At the HSE06 level, a thin film exposing the (110) face of Fe3PtNi2 (~7 Å thick, indexed on the ordered crystal's axes, outermost Fe replaced by Ru) (remark: doubtful) shows a work function of 4.8 eV.

At the PBEsol level, the (0001) facet of hexagonal CrRh3 in P63/mmc, no. 194 (4.2 Å thin film) shows a work function of 5.0 eV.

According to PET-OMat-S (machine-learned potential), the (100) surface of MgLaSn in I4/mmm (9.1 Å film) has a surface formation energy of 0.9 J/m2.

At the PBEsol level, silicon incorporated on the oxygen sublattice (6-fold site) in T′-La2CuO4 in I4/mmm, no. 139 (site fraction 1/20) (remark: doubtful: the cell's symmetry or starting geometry may have kept it from a lower structure) shows a substitutional energy of 3.2 eV.